Computed values

| Formula | System | Functional | Remark | QTAIM charge of the attacked Nb center [e] | Bader effective charge of the departing O atom [e] | Bader charge of the molecule-derived S [e] | AIM charge on the hydrogen atom being transferred [e] |
|---|---|---|---|---|---|---|---|
| Nb₂O₅ in the amorphous state | reaction Nb-O + H2S → Nb-SH + H-O of one molecule with one Nb-O bond, transition state at one 3.39 Å bond chosen for its low TS energy, attacked Nb coordinated by 5 O, leaving O by 2 Nb at 113° and 134° to that bond | r²SCAN+rVV10 | a learned potential made the glass; other bonds change too; the attacked bond doesn't fully break; a higher saddle may lie on the way | 2.73 | -1.14 | -0.32 | 0.35 |